RuIr₃ (I4/mmm, #139) | r²SCAN | volumetric mass density: 20.08 g cm⁻³ | formation energy with respect to competing phases: 1 meV per atom | cohesive energy: 6.93 eV atom⁻¹ | DOS(EF): 0.83 per eV per atom